{"compound": "LaNiGe2", "space_group": "Cmcm", "system": "(001) surface, 6.3 Å film", "method": "r2SCAN", "γ_surf [J m⁻²]": 1.2}
{"compound": "ZnVO3", "space_group": "P-1", "system": "(001) facet, 15.0 Å thick film", "method": "r2SCAN+rVV10", "conduction band minimum below the vacuum level [eV]": 4.3}
{"compound": "IrCo8", "space_group": "I4/mmm", "system": "(001) facet, 7.0 Å thick film", "method": "HSE06", "remark": "doubtful: the cells may be in different spin or electronic states, so their differences needn't come from the stated change", "N(E) within ~0.2 eV of EF [states/eV per atom]": 0.243, "DOS spin polarization near EF [%]": -7.51, "maximum local spin moment [Bohr magnetons]": 2.204}
{"compound": "Ca2Pt3Cu", "space_group": "R-3m", "method": "r2SCAN", "a-axis length [angstrom]": 5.476, "cell parameter along the c axis [angstrom]": 12.49}